Simulation summary

orthorhombic titanium tantalum vanadium silicide Ti$_{4}$TaV$_{3}$Si$_{8}$ (Pmm2), neutral missing Ti atom (site 3 of 4), 32-atom cell, from the pure elements / OFR2 (remark: doubtful: it includes the strain energy of another functional's geometry) / ΔE$_{f}$ 1.84 eV
monoclinic Fe-Ga compound Fe$_{13}$Ga$_{9}$ (C2/m), neutral missing Fe atom (site 4 of 6), 44-atom cell, Fe-rich / r2SCAN / ΔE$_{f}$ 1.14 eV
CuCoNiS4 (Imma, no. 74), neutral Co-on-Ni antisite, 28-site supercell, all Δμ = 0 relative to the elemental phases / PBEsol / ΔE$_{f}$ -0.39 eV
tetragonal yttrium cobalt antimonide YCoSb$_{2}$ (P4/nmm), neutral missing Co atom, 32-atom cell, from the pure elements / BEEF-vdW (remark: doubtful: it includes the strain energy of another functional's geometry) / ΔE$_{f}$ -0.15 eV
cubic francium rubidium gallium fluoride Fr$_{2}$RbGaF$_{6}$ (Fm-3m), neutral missing F atom, 30-atom cell, from the pure elements / HSE06 (remark: doubtful: it includes the strain energy of another functional's geometry) / ΔE$_{f}$ 5.90 eV
orthorhombic magnesium cadmium oxide MgCdO$_{2}$ (Pmmn), neutral missing O atom (next to 2 Cd and 4 Mg), 32-atom cell, from the pure elements / optB86b-vdW (remark: doubtful: it includes the strain energy of another functional's geometry) / ΔE$_{f}$ 4.58 eV
tetragonal Y-Ru-Pt compound Y$_{4}$RuPt$_{3}$ (P4/mmm), neutral missing Pt atom (site 1 of 2), 32-atom cell, from the pure elements / HSE06 (remark: doubtful: it includes the strain energy of another functional's geometry) / ΔE$_{f}$ 2.34 eV
monoclinic silver aluminum telluride Ag$_{2}$AlTe$_{3}$ (Cc), neutral missing Te atom (site 3 of 3), 36-atom cell, from the pure elements / PBEsol / ΔE$_{f}$ 1.43 eV
tetragonal Ca-La-Rh compound CaLaRh$_{2}$ (P4/mmm), neutral missing La atom, 32-atom cell, from the pure elements / PET-OMAD-S (machine-learned potential) / ΔE$_{f}$ 4.10 eV
HfIr2Zn (Fm-3m), neutral Hf vacancy, 32-atom cell, from the pure elements / r2SCAN+SOC / ΔE$_{f}$ 5.40 eV
tetragonal TaPO$_{5}$ (P4/nmm), neutral missing P atom, 28-atom cell, from the pure elements / r2SCAN+rVV10 / ΔE$_{f}$ 16.62 eV
triclinic titanium nickel phosphide Ti$_{5}$Ni$_{4}$P$_{4}$ (P-1), neutral Ni antisite on the P site, 26-atom cell, from the pure elements / PBEsol (remark: doubtful: it relaxed to a cell whose proportions differ from the given one's by over 8%) / ΔE$_{f}$ 2.86 eV
tetragonal Sc-In-Al compound Sc$_{3}$In$_{2}$Al (P4/mmm), neutral Sc antisite on the In site, 24-atom cell, from the pure elements / rVV10 (remark: doubtful: it includes the strain energy of another functional's geometry) / ΔE$_{f}$ 0.63 eV
hexagonal hafnium chromium aluminum carbide HfCrAlC (P-6m2), neutral missing Hf atom, 32-atom cell, from the pure elements / mBEEF (remark: doubtful: it includes the strain energy of another functional's geometry) / ΔE$_{f}$ 4.62 eV
In2AlPSb2 (P3m1), neutral In vacancy (site 2 of 4), 48-atom cell, from the pure elements / rev-vdW-DF2 (remark: doubtful: it includes the strain energy of another functional's geometry) / ΔE$_{f}$ 1.72 eV
tetragonal strontium cobalt gold nitride Sr$_{2}$CoAuN (P4/mmm), neutral Co antisite on the Au site, 30-atom cell, from the pure elements / r2SCAN (remark: doubtful: the cells may be in different spin or electronic states, so their differences needn't come from the stated change) / ΔE$_{f}$ 2.33 eV
Y3In4 (R-3), neutral In vacancy (8-fold site), 28-atom cell, Y-rich / HSE06 (remark: doubtful: it includes the strain energy of another functional's geometry) / ΔE$_{f}$ 0.25 eV
MgB (R-3m), neutral B interstitial, 52-atom cell, B-rich / PBEsol / ΔE$_{f}$ 1.94 eV
tetragonal yttrium nickel boride YNiB$_{4}$ (I4/mmm), neutral missing Ni atom, 24-atom cell, from the pure elements / r2SCAN-L (remark: doubtful: it includes the strain energy of another functional's geometry) / ΔE$_{f}$ 2.50 eV
triclinic Mg-La-Rh compound Mg$_{9}$LaRh$_{3}$ (P-1), neutral missing Rh atom (next to 10 Mg), 26-atom cell, from the pure elements / MS-B86bl (remark: doubtful: it includes the strain energy of another functional's geometry) / ΔE$_{f}$ 1.97 eV
orthorhombic Nb-W compound Nb$_{13}$W$_{3}$ (Amm2), neutral missing Nb atom (site 6 of 7), 32-atom cell, Nb-rich / HSE06 (remark: doubtful: it includes the strain energy of another functional's geometry) / ΔE$_{f}$ 3.11 eV
SrRhGa6 (P4/mmm), neutral Rh interstitial, 32-atom cell, from the pure elements / TM (remark: doubtful: it includes the strain energy of another functional's geometry) / ΔE$_{f}$ -1.10 eV
monoclinic Pt$_{5}$PdGe$_{2}$Si (Cm), neutral missing Pt atom (site 1 of 3), 27-atom cell, from the pure elements / r2SCAN+D3(BJ) (remark: doubtful: it includes the strain energy of another functional's geometry) / ΔE$_{f}$ 0.58 eV
monoclinic GaAl$_{5}$N$_{5}$P (Cm), neutral missing Al atom (site 2 of 5), 36-atom cell, from the pure elements / PBEsol+D3 (remark: doubtful: it includes the strain energy of another functional's geometry) / ΔE$_{f}$ 2.28 eV